DFT results

compound; symmetry; functional; density-of-states mass of conduction electrons [m0]; effective density of states for electrons at T = 300 K [per cm³]; E_CB2 − E_CB1 [eV]; effective mass of holes [m0]; m*_DOS,h [m0]; VB effective density of states at 300 K [per cm³]
C6H4ClIO; P21/c; r²SCAN+rVV10; 4.1; 2.1e+20; 0.00; 2.9; 3.0; 1.3e+20